First-principles data

crystal, system, functional, remark, result
amorphous SiO2 with 4.1 OH per 100 Å² of surface, "reaction O-H* + HfCl4 → O-HfCl3* + HCl at a full inhibitor layer of pivalic acid (bound by tBuCOOH + OH* → C5H9O2* + H2O; 2.8 per nm²), 10 Pa gas pressure, 1.45 nm² cell", transition-state theory on r2SCAN+rVV10, not checked against measurements; one patch of a glass that a learned potential made; the slab has a lower form; with estimated vibrations, "Arrhenius activation energy for reaction from the adsorbed state (250 °C) 0.63 eV; log₁₀ of the Arrhenius prefactor for the surface reaction starting from the adsorbed state, in s⁻¹, at 250 °C 13.1; log10 of the surface reaction rate constant relative to the adsorbed state, k in s⁻¹, T = 250 °C 7.0; log10 of the rate constant of the reverse reaction in s⁻¹ at 250 °C 11.4; base-10 logarithm of the reactive sticking coefficient, 250 °C -0.4"
amorphous InGaZnO4 cooled from the melt at 270 K/ps, "O atom (bonded to 3 Ga; 2.66 Å from the defect) at interstitial H (charge -1; as a hydroxyl; nearest metals Ga at 2.5 Å, Zn at 2.6 Å, Ga at 2.6 Å, In at 2.8 Å and Ga at 3.0 Å)", HSE06 on r2SCAN geometries, "such values missed their lab check; a learned potential made the glass; metals trap two of the electrons, and in HSE06 such forms are almost never as stable as charge +1; includes a lasting rearrangement of the glass", ¹⁷O quadrupolar coupling constant C_Q 5.47 MHz
gaseous WF4(OH)⁻, "triplet, anion of: tetrafluoro(hydroxo)tungsten", ωB97X-D3(BJ), a ground state's spin is unsure, shortest center-to-ligand W-F distance 1.910 Å; max. central atom-ligand distance d(W-F) 2.025 Å; W–O interatomic distance 1.909 Å; min ∠F-W-F 88 deg; maximum F-W-F angle 179 deg; smallest ∠(F–W–O) 82 deg
bare W(110), "reaction [O]* + HfCp(NMe2)3 → NMe2* + [O]Hf(C5H5)(NMe2)2 (HfCp(NMe2)3 = (cyclopentadienyl)tris(dimethylamido)hafnium) at a full inhibitor layer of butanoic acid (bound by nPrCOOH → C4H7O* + O* + ½ H2; 4.0 per nm²), 1.48 nm² cell", optB88-vdW//r2SCAN+rVV10, "not checked against measurements; from a constrained structure, not a true saddle", transition-state energy relative to the separated reactants 2.88 eV; barrier height measured from the adsorbed state 4.21 eV
second transition state in the aqueous cleavage of the Si-O bond of Si(OH)2-O in the ring Si(OH)2O(Si(OH)2O)3 (a cluster model of SiO2) by F⁻, "3 further explicit waters, etchant at 1 mol/L, associative path; at this point: Si-O breaks", ωB97M-V/SMD//B3LYP-D4, -, Si(central)–O(leaving) Wiberg index 0.18; charge of the central Si in Knizia's intrinsic atomic orbital scheme 1.96 e; IAO partial charge of the leaving oxygen atom -1.07 e
amorphous oxide of In and Ga in the atomic ratio 3:1, "O atom (bonded to 3 In at 2.08 to 2.24 Å), pristine, quenched model 1", LAK on r2SCAN geometries, such values missed their lab check; a learned potential made the glass, ¹⁷O quadrupolar coupling constant C_Q -3.70 MHz
"the aqueous conversion of [TaF2(OH)4]⁻ (octahedral, singlet) to [TaOF2(OH)2]⁻ (square pyramidal, singlet)", balanced by liquid water, ωB97M-V/SMD//B3LYP-D4 with no outer waters, not checked against measurements, change in standard Gibbs free energy at 25 °C 8.4 kJ/mol
non-crystalline In2O3, "O atom (bonded to 3 In; 2.60 Å from the defect) at an O vacancy holding two H (charge 0; as two H on metals; the missing O was bonded to 4 In; nearest metals In at 2.0 Å, In at 2.1 Å, In at 2.9 Å, In at 3.2 Å and In at 3.6 Å)", r²SCAN, such values missed their lab check; a learned potential made the glass; the structure isn't a minimum in HSE06, ¹⁷O quadrupolar coupling constant C_Q 5.23 MHz; quadrupolar asymmetry parameter η_Q 0.63
complex of a Ga vacancy and added H near the a-HfO2/a-InGa3Zn2O8 heterointerface, 3.0 Å into the a-InGa3Zn2O8 from interface 1, HISS, one site in one model; the passivant doesn't stay bonded at the defect; includes a wider rearrangement of the stack; its depth differs with its charge; the same calculation in HSE06 missed its lab check, +1/-2 CTL referenced to the VBM of amorphous InGa3Zn2O8 2.47 eV
short-circuited CoSi2(001)/Hf0.5Zr0.5O2(001)/CoSi2(001) capacitor with a ferroelectric Pca2_1 film and Si-terminated electrodes, "8 cation planes thick, ordered alloy, fluorite-type CoSi2 strained to fit the film, abrupt single-domain model, polarization counted from cubic fluorite, with 1 O removed for each outermost cation at its top interface, at the bottom electrode", RPBE on r2SCAN+rVV10 geometries, the same calculation in r2SCAN+rVV10 missed its lab check; the electrode is strained by up to 5.1%; includes any change in the interface's bonding, Φ_n(P away from electrode) − Φ_n(P toward electrode) -0.21 eV
a-La2O3/a-SiO2 interface with a nearby oxygen vacancy, "1.8 Å into the amorphous La2O3 from interface 1, total charge +1, reaction: H in the O vacancy → the vacancy + H on a nearby anion", r2SCAN + harmonic transition-state theory, one path at one site in one model; a lower spin state wasn't relaxed; only H's modes are counted; no tunnelling; not checked against measurements, forward H/D kinetic isotope effect at 125 °C 1.2; forward H/D kinetic isotope effect at 400 °C 1.3; KIE (k_H/k_D) of the reverse reaction at 125 °C 4.2; KIE (k_H/k_D) of the reverse reaction at 400 °C 2.4
clean (100) surface of TiN, "reaction [CH3O]* + Ru(PhEt)(Et-chd) → [CH3O]Ru(PhEt)* + Et-chd (Ru(PhEt)(Et-chd) = (1-ethyl-1,4-cyclohexadiene)(ethylbenzene)ruthenium) at a full inhibitor layer of trimethoxy(propyl)silane (bound by Si(nPr)(OMe)3 → SiC5H13O2* + CH3O*; 1.7 per nm²), supercell area of 1.78 nm²", r2SCAN+rVV10, "not checked against measurements; a spectator ligand has slipped on or left its metal; from a constrained structure, not a true saddle", transition-state energy relative to the separated reactants 1.72 eV
an O vacancy near the interface of SiO2 on Si3N4, "5.1 Å into the amorphous SiO2 from interface 1, at a site bonded to 2 Si", HSE06, one site in one model; this method missed its lab check, isotropic 29Si hyperfine parameter at the most spin-polarized atom in charge state +1 -1214.8 MHz
"tetragonal (P42/nmc) Hf0.5Zr0.5O2:Al,F with Al at a cation-site fraction of 12.5% and F at an anion-site fraction of 6.25%", "zero external stress, random alloy modelled by one Hf14Zr14Al4O60F4 SQS", r²SCAN, "the same calculation in r2SCAN+rVV10 missed its lab check; a more distorted form of the stress-free polar phase is lower; the tetragonal cell is distorted, and is tetragonal only on average", E − E_Pca2_1 -22.0 meV per formula unit
bimolecular gas-phase addition step SiH2Cl2 + MoO2F2 → MoO(SiH2ClO)ClF2, -, ωB97M-V//ωB97X-D3(BJ), not checked against measurements, ΔH_r(T = 298 K) -46.6 kJ/mol; reaction free energy ΔG at 100 °C and 1 bar 16.7 kJ/mol; reaction free energy ΔG at 200 °C and 1 bar 34.6 kJ/mol; reaction free energy ΔG at 300 °C and 1 bar 52.4 kJ/mol; reaction free energy ΔG at 400 °C and 1 bar 70.1 kJ/mol
bare C54-TiSi2(001), "surface Ti atom (bonded to 8 Si, and to Xe of the adsorbate; 0.1 Å below the adsorbate-free surface's top heavy atom) beside reacted XeF2 (split into Xe (on Ti) and 2 × F (on Ti)), coverage 0.64 per nm²", PBEsol ΔSCF on r2SCAN+rVV10 geometries, "its lab check passed, but had no case like this; the thin slab distorts; the surface is metastable, as it has a lower form; its calibration, in a metal, may not carry over; other products may be lower", Ti 2p3/2 core-electron binding energy (CEBE) from E_F on a scale anchored to one measured line 453.68 eV